According to r²SCAN, YPd$_6$In$_5$ [Cmmm, orthorhombic] has a 5p orbital population per In atom (occupied states) of 2.1 and an indium 5p band centre (filled states only, Fermi level at zero) of -3.56 eV.